Formula, Space group, Case, Method, Remark, Result
Zn2Cd3S3Se2, R3m, -, r²SCAN+D3(BJ)-ATM, -, hole effective mass (harmonic mean over directions) 0.327 m0
Pt6VTa, Cmmm, -, DFT (PBEsol), -, mixing enthalpy with respect to I4/mmm VPt3 and I4/mmm TaPt3 4.533 meV/atom; ν_VRH 0.307; longitudinal wave velocity of the polycrystalline aggregate 4.820 km/s; polycrystalline transverse sound velocity 2.542 km/s; θD from elastic constants 343.7 K
Ga2Fe2Ge, P-3m1, -, r²SCAN+rVV10, not the ground state, calculated bandgap 0.00 eV
AlB2N3, Cm, biaxially strained by -1% in the (001) plane, r²SCAN+rVV10, -, E(ε) − E(0) 3.311 meV/atom; average of the two in-plane principal stresses (tension taken as positive) -5.852 GPa